Simulation summary

triclinic CuNb2S5O (space group P1, No. 1), uniaxial strain ε = +4.5% along [010] | PBEsol+DMFT | calculated band gap 0.00 eV
trigonal CdHg5Te6 (space group P31m, No. 157) | SevenNet-l3i5 (machine-learned potential) | transverse speed of sound in a polycrystal 1.274 km/s | elastic Debye temperature 128.0 K
rhombohedral CsNa2BiBr6 (space group R3, No. 146), under biaxial strain of +2.4% in the (0001) plane, other dimensions fixed | WC | calculated smallest direct gap 3.574 eV
trigonal MgLaNi2Sb2 (space group P-3m1, No. 164) | r2SCAN | density 7.169 g/cm³ | mean distance to the nearest neighbour 2.716 Å | lattice constant a 4.369 Å | lattice constant c 7.345 Å | mean distance from the Sb site to its 10 nearest neighbours 2.920 Å